Computed values

Q: What does HSE06 on r2SCAN geometries give for an O atom (bonded to 1 In, 1 Ga and 2 Zn; 2.70 Å from the defect) at an O vacancy (charge 0; the missing O was bonded to 1 In, 1 Ga and 2 Zn; nearest metals Zn at 2.1 Å, Ga at 2.2 Å, In at 2.3 Å, Zn at 2.4 Å and Zn at 3.0 Å) in low-density amorphous InGaZnO4 (4.75 g/cm³) (remark: such values missed their lab check; a learned potential made the glass)?
A: The quadrupole coupling C_Q of ¹⁷O is 2.20 MHz.